DFT results

PBE run on rhombohedral AgLiH2 [R-3m] finished: electron band mass = 0.15 m_e
SevenNet-l3i5 (machine-learned potential) run on PbAl2ZrO6 [P-3m1] finished: atomic volume = 12.6 Å^3/atom
PBEsol run on tetragonal TaAlBa2O6 [P4/mmm] finished: calculated lowest direct band-gap energy E_dir = 1.365 eV
rev-vdW-DF2 run on tetragonal TiPbO3 (remark: doubtful) finished: electron band mass = 0.81 m_e